PdRe2O8 (P-3) was studied in r²SCAN+rVV10, where its convex hull distance ΔE_hull equals 19 meV atom⁻¹, its cohesion energy equals 5.37 eV per atom, its density equals 5.73 g/cm³ and its formation energy per atom including spin-orbit coupling equals -1.427 eV per atom.
CuCo2Zr2 (#71) was studied in r2SCAN meta-GGA, where its nearest-neighbour Co–Co distance equals 2.22 angstrom, its shortest Co–Cu distance equals 2.49 angstrom and its shortest Zr–Co distance equals 2.59 angstrom.
C14H16MnN2O6 (#14) was studied in r²SCAN+rVV10, where its Mn atomic magnetic moment μ(Mn) equals 4.20 μB.
Within r2SCAN meta-GGA, CrMo3V6 (#11) is found to have a volume magnetization μ0M of 0.035 T and a spin polarization P at the Fermi energy of -1 %.